DFT results

According to DFT (r2SCAN), Ca2SnIrO6 [P2_1/c] has a splitting between the top valence band and the next same-spin band of 0.00 eV.
According to DFT (r2SCAN), NiAl12 [Im-3] has a Fermi-level DOS projected onto Ni 3d orbitals (per eV per Ni atom) of 0.66 and a Fermi-level DOS projected onto Al 3p orbitals (per eV per Al atom) of 0.26.